Simulation summary

With transition-state theory on optB88-vdW//r²SCAN+rVV10, we obtain for bis(cyclopentadienyl)dimethylhafnium adsorbed on a full inhibitor layer of aniline (bound by aniline → C6H6N* + ½ H2; 2.0 per nm²), less one molecule per cell, on bare W(110) (1.48 nm² cell, gas at 10 Pa) (remark: not checked against measurements; with estimated vibrations) a base-10 logarithm of the equilibrium fractional coverage of the intact adsorbate at 250 °C, without reactions of -1.0.

Calculations on RuO4 adsorbed on a full inhibitor layer of benzotriazole (bound by benzotriazole + OH* → C6H4N3* + H2O; 2.1 per nm²), less one molecule per cell, on amorphous SiO2 with 4.1 OH per nm² (1.45 nm² cell, gas at 10 Pa) with transition-state theory on rev-vdW-DF2//r²SCAN+rVV10 (remark: not checked against measurements; one patch of a glass that a learned potential made; the reference layer relaxed to a lower form; the slab has a lower form; with estimated vibrations) yield a base-10 logarithm of the equilibrium fractional coverage of the intact adsorbate at 250 °C, without reactions of -8.5.

With transition-state theory on optB88-vdW//r²SCAN+rVV10, we obtain for bis(ethylcyclopentadienyl)ruthenium adsorbed on a full inhibitor layer of methanesulfonic acid (bound by MeSO3H → CH3SO3* + ½ H2; 5.7 per nm²), less one molecule per cell, on Ru (0001), bare (A = 1.57 nm², P = 10 Pa) (remark: not checked against measurements; with estimated vibrations) a base-10 logarithm of the equilibrium fractional coverage of the intact adsorbate at 250 °C, without reactions of -5.4.

Calculations on HfCl4 adsorbed on a full inhibitor layer of ethanol (bound by EtOH → C2H5O* + ½ H2; 6.7 per nm²), less one molecule per cell, on bare TiN(100) (1.78 nm² cell, gas at 10 Pa) with transition-state theory on optB88-vdW//r²SCAN+rVV10 (remark: not checked against measurements; it binds more strongly between the inhibitors; with estimated vibrations) yield a base-10 logarithm of the equilibrium fractional coverage of the intact adsorbate at 250 °C, without reactions of -6.9.

With transition-state theory on rev-vdW-DF2//r²SCAN+rVV10, we obtain for dicarbonyl(methylcyclopentadienyl)(nitrosyl)molybdenum adsorbed on a full inhibitor layer of butanethiol (bound by BuSH → C4H9S* + ½ H2; 5.9 per nm²), less one molecule per cell, on Mo (110), bare (A = 1.54 nm², P = 10 Pa) (remark: not checked against measurements; it binds more strongly between the inhibitors; with estimated vibrations) a base-10 logarithm of the equilibrium fractional coverage of the intact adsorbate at 250 °C, without reactions of -11.4.

With transition-state theory on r²SCAN+rVV10, we obtain for HfCl4 adsorbed on a full inhibitor layer of butylamine (bound by BuNH2 → C4H11N*; 1.7 per nm²) on amorphous Si3N4 with 4.3 NH2 and 4.3 NH per nm² (1.16 nm² cell, gas at 10 Pa) (remark: not checked against measurements; one patch of a glass that a learned potential made; the slab has a lower form; with estimated vibrations) a base-10 logarithm of the equilibrium fractional coverage of the intact adsorbate at 250 °C, without reactions of 0.0.

With transition-state theory on HSE06-D3(BJ)//r²SCAN+rVV10, we obtain for MoCl5 adsorbed on a full inhibitor layer of ethanol (bound by EtOH + OH* → C2H5O* + H2O; 5.4 per nm²), less one molecule per cell, on amorphous Al2O3 with 7.2 OH/nm² (A = 1.11 nm², P = 10 Pa) (remark: not checked against measurements; one patch of a glass that a learned potential made; the slab has a lower form; with estimated vibrations) a base-10 logarithm of the equilibrium fractional coverage of the intact adsorbate at 400 °C, without reactions of -8.9.

With transition-state theory on rev-vdW-DF2//r²SCAN+rVV10, we obtain for methanethiol adsorbed on amorphous HfO2 with 6.7 OH/nm² (A = 1.19 nm², P = 10 Pa) (remark: not checked against measurements; one patch of a glass that a learned potential made) a base-10 logarithm of the equilibrium fractional coverage of the intact adsorbate at 250 °C, without reactions of -5.7.

Calculations on tricarbonyl(trimethylenemethane)ruthenium adsorbed on a full inhibitor layer of CF3COOH (bound by CF3COOH → C2O2F3* + ½ H2; 6.1 per nm²), less one molecule per cell, on Cu (111), bare (A = 1.48 nm², P = 10 Pa) with transition-state theory on optB88-vdW//r²SCAN+rVV10 (remark: not checked against measurements; with estimated vibrations) yield a base-10 logarithm of the equilibrium fractional coverage of the intact adsorbate at 250 °C, without reactions of -6.3.